Compound & Space group & Theory & Bulk modulus [GPa] \\
\hline
BaIn2P2 & #11 & r²SCAN+rVV10 & 47 \\
D019 Fe3Sn & P63/mmc & r2SCAN meta-GGA & 117 \\